DFT results

When the reaction Ru(tmm)(CO)3 → Ru(tmm)(CO)2* + CO (Ru(tmm)(CO)3 = tricarbonyl(trimethylenemethane)ruthenium) at a full inhibitor layer of 1,3-diisopropylimidazol-2-ylidene (bound by IiPr + H* → C9H17N2*; 0.7 per nm²) on amorphous SiO2 surface with an OH density of 4.1 nm⁻² (in-plane cell area 1.45 nm²) is calculated with rev-vdW-DF2//r2SCAN+rVV10 (remark: not checked against measurements; one patch of a glass that a learned potential made; the slab has a lower form), the ΔE_rxn (separated reactants → adsorbed products) is 0.28 eV and the overall reaction energy, separated reactants to separated products is 0.55 eV.
When bis(1-dimethylamino-2-propoxo)copper adsorbed on clean Ru(0001) (in-plane cell area 1.57 nm²) is calculated with r2SCAN+rVV10 (remark: the adsorbed molecule has a nearly broken bond), the Δμz of the cell on adsorption, with z along the outward normal and positive meaning positive end outward is 1.65 e Å, the work function change upon adsorption is -1.91 eV, the zero-point energy correction to the adsorption energy is -0.04 eV and the harmonic-limit adsorption entropy at 250 °C, 1 bar is -217 J/(mol K).
We ran transition-state theory on r2SCAN+rVV10 on the reaction Mo(CO)6 → Mo(CO)5* + CO* at a full inhibitor layer of CF3COOH (bound by CF3COOH → C2O2F3* + ½ H2; 5.6 per nm²), less one molecule per cell, on clean TiN (100) facet (1.78 nm² periodic slab, gas held at 10 Pa) (remark: not checked against measurements; from a constrained structure, not a true saddle; with estimated vibrations) and found that its Arrhenius activation energy of the surface reaction starting from the adsorbed state at 250 °C is 0.75 eV, its log10 of the prefactor of the reaction from the adsorbed state in s⁻¹ at 250 °C is 10.6, its log10 of the surface reaction rate constant relative to the adsorbed state, k in s⁻¹, T = 250 °C is 3.4 and its log10 of forward reaction events per site per second at 250 °C, disregarding the reverse reaction is -3.6.
We ran transition-state theory on optB88-vdW//r2SCAN+rVV10 on the reaction O-H* + HfCl4 → O-HfCl3* + HCl at a full inhibitor layer of benzoic acid (bound by PhCOOH + OH* → C7H5O2* + H2O; 5.0 per nm²), less one molecule per cell, on amorphous HfO2 surface with an OH density of 6.7 nm⁻² (1.19 nm² periodic slab, gas held at 10 Pa) (remark: not checked against measurements; a higher saddle may lie on the way; a surface atom is drawn up, over an unknown barrier; an unconfirmed saddle; one patch of a glass that a learned potential made; the inhibitors move aside, over an unknown barrier; with estimated vibrations) and found that its log10(net TOF / s⁻¹) at 150 °C, without competing reactions is -2.2, its log10(net TOF / s⁻¹) at 250 °C, without competing reactions is -1.8 and its log10(net TOF / s⁻¹) at 350 °C, without competing reactions is -1.6.
We ran transition-state theory on r2SCAN+rVV10 on the reaction C11H26NSi* + H2O → C11H27NSi + OH* at a full inhibitor layer of (dimethylamino)dimethyl(octyl)silane (bound by SiMe2(nOct)(NMe2) → SiC11H26N* + CH3*; 1.3 per nm²) on clean W(110) (1.48 nm² periodic slab, gas held at 10 Pa) (remark: this method missed its lab check on layers' densities and losses; crowded by its periodic images; the products lie above the transition state; with estimated vibrations) and found that its Arrhenius activation energy of the surface reaction starting from the adsorbed state at 250 °C is 0.49 eV, its log10 of the prefactor of the reaction from the adsorbed state in s⁻¹ at 250 °C is 13.1, its log10 of the surface reaction rate constant relative to the adsorbed state, k in s⁻¹, T = 250 °C is 8.4 and its lg of the reactive collision probability at the surface at 250 °C is -13.0.
When MoO2Cl2 adsorbed on a full inhibitor layer of acetic acid (bound by AcOH → C2H3O2* + ½ H2; 6.7 per nm²), less one molecule per cell, on clean Cu(111) (1.48 nm² periodic slab, gas held at 10 Pa) is calculated with transition-state theory on r2SCAN+rVV10 (remark: not checked against measurements; a small barrier may precede the bound state; the inhibitors move aside, over an unknown barrier; with estimated vibrations), the base-10 logarithm of the equilibrium fractional coverage of the intact adsorbate at 400 °C, without reactions is -0.6.